formula & symmetry & case & functional & calculated gap between the highest occupied and lowest unoccupied levels [eV] \\
\hline
MgCu$_{2}$SiSe$_{4}$ & Pmn2$_{1}$ & point defect $\mathrm{Sn_{Se}}$ (site 1 of 3), 12.5% Sn doping & GAM & 0.000 \\